{"formula": "rhombohedral InGaAs2 (indium gallium arsenide)", "sg": "#166", "xc": "DFT (PBE)", "mass per unit volume [g/cm3]": 6.409, "⟨dNN⟩ [angstrom]": 2.748, "a [angstrom]": 3.945, "c lattice constant [angstrom]": 19.29, "average distance from the As site to its 6 nearest neighbors [angstrom]": 2.790}
{"formula": "rhombohedral B2NP", "sg": "#160", "xc": "DFT (PBEsol)", "mass per unit volume [g/cm3]": 3.177, "⟨dNN⟩ [angstrom]": 1.683, "a [angstrom]": 2.892, "c lattice constant [angstrom]": 14.42, "B-site bond distance averaged over the first neighbor shell [angstrom]": 1.750}
{"formula": "Nb3Rh", "sg": "Pm-3n", "case": "+3% uniaxial strain along [110]", "xc": "DFT (PBE)", "mass per unit volume [g/cm3]": 9.132, "⟨dNN⟩ [angstrom]": 2.654, "shortest Nb–neighbor distance in the first coordination shell [angstrom]": 2.569, "maximum first-shell Nb–neighbour separation r_max [angstrom]": 3.221, "⟨ε⊥⟩ [%]": -0.965}
{"formula": "rhombohedral AlIn intermetallic", "sg": "#166", "xc": "DFT (PBE)", "mass per unit volume [g/cm3]": 5.289, "⟨dNN⟩ [angstrom]": 3.087}
{"formula": "tetragonal HfSn3S8 (hafnium tin sulfide)", "sg": "#121", "xc": "r2SCAN meta-GGA", "mass per unit volume [g/cm3]": 5.026, "⟨dNN⟩ [angstrom]": 2.472, "a [angstrom]": 6.090, "c lattice constant [angstrom]": 14.09, "average distance from the S site to its 2 nearest neighbors [angstrom]": 2.490}
{"formula": "tetragonal As2BiGa3", "sg": "#119", "xc": "DFT (PBE)", "mass per unit volume [g/cm3]": 5.865, "⟨dNN⟩ [angstrom]": 2.564, "a [angstrom]": 4.233, "c lattice constant [angstrom]": 17.95, "average distance from the As site to its 4 nearest neighbors [angstrom]": 2.534}
{"formula": "trigonal BiGe2InTe5", "sg": "#164", "xc": "rev-vdW-DF2", "mass per unit volume [g/cm3]": 6.720, "⟨dNN⟩ [angstrom]": 2.951, "a [angstrom]": 4.260, "c lattice constant [angstrom]": 34.81, "average distance from the Bi site to its 6 nearest neighbors [angstrom]": 3.158}
{"formula": "monoclinic K4AgAuP2 (potassium silver gold phosphide)", "sg": "#12", "case": "C2/m site ordering, fraction of unlike pairs = 33%", "xc": "DFT (PBEsol)", "mass per unit volume [g/cm3]": 3.984, "⟨dNN⟩ [angstrom]": 2.855, "a [angstrom]": 14.06, "lattice parameter b [angstrom]": 9.728, "c lattice constant [angstrom]": 9.619, "∠(a, c) of the conventional cell [degrees]": 96.18}
{"formula": "lithium niobate-type GeO3Zn", "xc": "r2SCAN meta-GGA", "mass per unit volume [g/cm3]": 6.484, "⟨dNN⟩ [angstrom]": 1.897, "a [angstrom]": 5.026, "c lattice constant [angstrom]": 13.06, "average distance from the Ge site to its 6 nearest neighbors [angstrom]": 1.913}
{"formula": "cubic AuHO2", "sg": "#205", "xc": "DFT (PBEsol)", "mass per unit volume [g/cm3]": 10.29, "⟨dNN⟩ [angstrom]": 1.460, "a [angstrom]": 5.295, "average distance from the Au site to its 6 nearest neighbors [angstrom]": 2.184}
{"formula": "monoclinic GePt8Si7", "sg": "#8", "xc": "DFT (PBE)", "mass per unit volume [g/cm3]": 12.20, "⟨dNN⟩ [angstrom]": 2.442, "a [angstrom]": 12.04, "lattice parameter b [angstrom]": 7.281, "c lattice constant [angstrom]": 5.682, "∠(a, c) of the conventional cell [degrees]": 90.11}
{"formula": "trigonal AsBInN", "sg": "#156", "xc": "rev-vdW-DF2", "mass per unit volume [g/cm3]": 5.517, "⟨dNN⟩ [angstrom]": 2.144, "a [angstrom]": 2.718, "c lattice constant [angstrom]": 10.09, "average distance from the In site to its 9 nearest neighbors [angstrom]": 2.916}